First-principles data

[PBE+D3(BJ)] Sb2InGaSe4Te2 in Cm: mean distance from Ga to its 6 nearest neighbours = 2.837 Å, mean distance from In to its 6 nearest neighbours = 2.843 Å